First-principles data

According to r2SCAN+rVV10, triclinic C<sub>14</sub>H<sub>22</sub>I<sub>2</sub>N<sub>2</sub>O<sub>4</sub>PtS<sub>2</sub> [P-1, no. 2] has a magnitude of e²qQ/h at the S site of 33.5 MHz, a S NQR frequency ν<sub>NQR</sub> (highest line) of 17.2 MHz, an I-site V<sub>zz</sub> of 61.8 ×10²¹ V/m², an EFG asymmetry (I) of 0.11, a magnitude of e²qQ/h at the I site of 1029 MHz and an I NQR frequency ν<sub>NQR</sub> (highest line) of 308 MHz.

At the r2SCAN+rVV10 level, rhombohedral YLaAsS [R3m, no. 160] shows a magnitude of e²qQ/h at the S site of 1.94 MHz and a S NQR frequency ν<sub>NQR</sub> (highest line) of 0.972 MHz.

At the DFT (r2SCAN) level, tetragonal InPt<sub>6</sub>Ni [P4/mmm, no. 123] shows a magnitude of e²qQ/h at the In site of 26.8 MHz and an In NQR frequency ν<sub>NQR</sub> (highest line) of 4.45 MHz.

At the DFT (r2SCAN) level, orthorhombic Bi<sub>2</sub>Zr<sub>3</sub>Hf [Cmmm, no. 65] shows a magnitude of e²qQ/h at the Bi site of 218 MHz and a Bi NQR frequency ν<sub>NQR</sub> (highest line) of 34.3 MHz.

According to DFT (r2SCAN), Sr4PdZn [C2/c] has a magnitude of e²qQ/h at the Zn site of 3.97 MHz and a Zn NQR frequency ν<sub>NQR</sub> (highest line) of 1.19 MHz.

At the r2SCAN+U+rVV10 level, MnTiF6·6H2O [R-3] shows a magnitude of e²qQ/h at the Ti site of 1.90 MHz, a Ti NQR frequency ν<sub>NQR</sub> (highest line) of 0.407 MHz, an O-site V<sub>zz</sub> of -14.5 ×10²¹ V/m², an EFG asymmetry (O) of 0.72, a magnitude of e²qQ/h at the O site of 9.00 MHz and an O NQR frequency ν<sub>NQR</sub> (highest line) of 2.50 MHz.

According to r2SCAN+rVV10, hexagonal Bi<sub>3</sub>Ba<sub>10</sub>Sb<sub>3</sub> [P-62m, no. 189] has a magnitude of e²qQ/h at the Sb site of 98.2 MHz and a Sb NQR frequency ν<sub>NQR</sub> (highest line) of 28.9 MHz.

At the DFT (r2SCAN) level, monoclinic VNiRbS<sub>3</sub> [P2<sub>1</sub>/m, no. 11] shows a magnitude of e²qQ/h at the Ni site of 5.53 MHz, a Ni NQR frequency ν<sub>NQR</sub> (highest line) of 2.90 MHz, a V-site V<sub>zz</sub> of -2.51 ×10²¹ V/m², an EFG asymmetry (V) of 0.14, a magnitude of e²qQ/h at the V site of 3.16 MHz and a V NQR frequency ν<sub>NQR</sub> (highest line) of 0.676 MHz.

At the DFT (r2SCAN) level, hexagonal BiInAg<sub>6</sub> [P-6m2, no. 187] shows a magnitude of e²qQ/h at the Bi site of 154 MHz and a Bi NQR frequency ν<sub>NQR</sub> (highest line) of 25.7 MHz.

At the r2SCAN+U level, Ni2MnF6 [P-31m] shows a magnitude of e²qQ/h at the Mn site of 0.657 MHz, a Mn NQR frequency ν<sub>NQR</sub> (highest line) of 0.197 MHz, a F-site V<sub>zz</sub> of -8.30 ×10²¹ V/m² and an EFG asymmetry (F) of 0.36.

According to DFT (r2SCAN), cubic Ni<sub>4</sub>Ca<sub>3</sub>Si<sub>4</sub> [I-43m, no. 217] has a magnitude of e²qQ/h at the Ni site of 0.537 MHz, a Ni NQR frequency ν<sub>NQR</sub> (highest line) of 0.269 MHz, a Si-site V<sub>zz</sub> of -4.43 ×10²¹ V/m² and an EFG asymmetry (Si) of 0.00.

According to r2SCAN+rVV10, triclinic Bi<sub>2</sub>CaF<sub>12</sub> [P-1, no. 2] has a magnitude of e²qQ/h at the Bi site of 113 MHz and a Bi NQR frequency ν<sub>NQR</sub> (highest line) of 18.8 MHz.

According to DFT (r2SCAN), tetragonal Pd<sub>4</sub>CaAs<sub>2</sub> [P4<sub>2</sub>/mnm, no. 136] has a magnitude of e²qQ/h at the As site of 37.6 MHz and an As NQR frequency ν<sub>NQR</sub> (highest line) of 21.6 MHz.

At the DFT (r2SCAN) level, hexagonal Zr<sub>4</sub>AlN<sub>2</sub>S [P-6m2, no. 187] shows a magnitude of e²qQ/h at the N site of 0.039 MHz, a N NQR frequency ν<sub>NQR</sub> (highest line) of 0.029 MHz, a S-site V<sub>zz</sub> of 4.22 ×10²¹ V/m², an EFG asymmetry (S) of 0.00, a magnitude of e²qQ/h at the S site of 7.09 MHz and a S NQR frequency ν<sub>NQR</sub> (highest line) of 3.54 MHz.

According to r2SCAN+U, tetragonal potassium copper fluoride [P4/mbm, no. 127] has a magnitude of e²qQ/h at the Cu site of 116 MHz and a Cu NQR frequency ν<sub>NQR</sub> (highest line) of 61.1 MHz.

According to DFT (r2SCAN), tetragonal Sn<sub>2</sub>Hf<sub>2</sub>Sc<sub>2</sub>N [I4/mmm, no. 139] has a magnitude of e²qQ/h at the Hf site of 3474 MHz, a Hf NQR frequency ν<sub>NQR</sub> (highest line) of 744 MHz, a Sn-site V<sub>zz</sub> of -4.28 ×10²¹ V/m², an EFG asymmetry (Sn) of 0.00, a N-site V<sub>zz</sub> of 2.82 ×10²¹ V/m² and an EFG asymmetry (N) of 0.00.